DFT results

MS2 predicts that AgCu2Ge (Fm-3m, no. 225) has a formation energy of 0.08 eV/atom.